Crystal, Space group, System, Theory, Remark, Highest zone-center phonon [cm-1]
PtAsF, -, "2D slab, uniaxial ΔL/L0 = +3% along the in-plane direction orthogonal to a shortest lattice vector", DFT (PBEsol), without LO-TO splitting, 338
ZrSi2N4, "R3m, rhombohedral", "biaxially strained by +3.6% in the (0001) plane, cell otherwise fixed", DFT (PBEsol), without LO-TO splitting, 871
Hf3SSe5, "P3m1, trigonal", -, r2SCAN+rVV10, without LO-TO splitting, 307
La2ScAlO6, "P4/mmm, tetragonal", -, CHGNet 0.3.0 (machine-learned potential), without LO-TO splitting, 713